ScNiIr2B (P4/mmm) / r2SCAN meta-GGA / ratio of absorption cross-section to particle volume for a small sphere suspended in water at wavelengths of 400 to 700 nm 11 μm²/μm³ / ratio of absorption cross-section to particle volume for a small sphere suspended in water at wavelengths of 700 to 1350 nm 3.6 μm²/μm³
Sc8CP3S3 (#166) / r2SCAN meta-GGA / first-neighbor distance r(Sc–C) 2.35 Å / first-neighbor distance r(Sc–P) 2.56 Å / first-neighbor distance r(Sc–S) 2.63 Å
Zn2Ga5Al4 (#2) / r2SCAN meta-GGA / ratio of absorption cross-section to particle volume for a small sphere suspended in water at wavelengths of 400 to 700 nm 2.1 μm²/μm³ / ratio of absorption cross-section to particle volume for a small sphere suspended in water at wavelengths of 700 to 1350 nm 0.66 μm²/μm³
W4Cr3 (P6/mmm) / r2SCAN meta-GGA / CIELAB lightness 81 / redness (a*) -1 / CIELAB yellow-blue coordinate b* 0.00 / C* value in CIELAB color space 1
Ca2YBiO6 (#146) / r²SCAN shifted to the HSE06 gap / refractive index in the long-wavelength limit 1.98 / ε_inf 3.92 / 589 nm refractive index 2.04 / long-wavelength birefringence 0.034 / Δn(589 nm) 0.037 / Abbe no. 21
Zr2Pd2Ag2InAl (P-4m2) / r2SCAN meta-GGA / Drude plasma energy ħΩ_p 3.71 eV / Fermi velocity v_F (rms) 5.11 ×10⁵ m/s / interconnect figure of merit ρλ 19.0 ×10⁻¹⁶ Ω m² / ω_p,min 3.51 eV / highest plasma frequency ω_p in any direction 3.81 eV / ρλ product along the best axis 18.1 ×10⁻¹⁶ Ω m²
ZrPd8Bi2 (#2) / r2SCAN meta-GGA / calculated E_g (with SOC) 0.00 eV
Cs2SrSn2Se4 (#12) / r²SCAN+rVV10 shifted to the HSE06 gap / RI at 589 nm (29° from the c axis) 2.46 / 589 nm refractive index along an indicatrix axis inclined at 57° to a 2.64 / refractive index along the b axis at 589 nm 4.88